DFT results

| Compound | System | Method | Remark | Zinc-67 quadrupolar coupling C_Q [MHz] |
|---|---|---|---|---|
| a-InGaZnO4 at a low density of 5.24 g/cm³ | Zn atom (bonded to 5 O; 3.58 Å from the defect) at an O vacancy (charge 0; the missing O was bonded to 1 In, 1 Ga and 2 Zn; nearest metals Ga at 1.5 Å, In at 1.9 Å, Zn at 2.4 Å, Zn at 2.5 Å and Zn at 3.6 Å) | HSE06 on r2SCAN geometries | such values missed their lab check; a learned potential made the glass; the sign means little, as η is near 1 | -22.8 |